Computed values

1. monoclinic MgOsO<sub>4</sub> (space group P2/c, no. 13): SOGGA density of states within about 0.4 eV of the Fermi level 0.590 states/eV per atom
2. VNi2Al (space group Fm-3m), Cu substituting for Ni, 1 in 16: DFT-r2SCAN density of states within about 0.4 eV of the Fermi level 0.889 states/eV per atom
3. LaAg2Al2 (space group Cmme): HISS density of states within about 0.4 eV of the Fermi level 0.457 states/eV per atom
4. hexagonal Sc<sub>4</sub>AlN<sub>3</sub> (space group P6<sub>3</sub>/mmc, no. 194), point defect Ga<sub>Al</sub>, 16.7% Ga: DFT-HSE06 density of states within about 0.4 eV of the Fermi level 0.181 states/eV per atom
5. cubic WZn<sub>6</sub> (space group Fm-3m, no. 225), neutral point defect V<sub>W</sub>, 28-atom cell: SCAN+rVV10 density of states within about 0.4 eV of the Fermi level 0.278 states/eV per atom
6. rhombohedral Ru<sub>3</sub>Rh<sub>3</sub>Co (space group R3m, no. 160), point defect Cu<sub>Ru</sub> (site 3 of 3), 8.33% Cu: DFT-r2SCAN density of states within about 0.4 eV of the Fermi level 1.123 states/eV per atom, spin polarisation near the Fermi level -8.22 %, net spin moment of the cell 13.07 μB, largest spin moment on one atom 2.182 μB
7. TaTi4Pt3 (space group Cmmm): vdW-DF3-opt2 density of states within about 0.4 eV of the Fermi level 1.231 states/eV per atom
8. hexagonal Zr<sub>5</sub>AgIn<sub>3</sub> (space group P6<sub>3</sub>/mcm, no. 193): BLYP density of states within about 0.4 eV of the Fermi level 0.950 states/eV per atom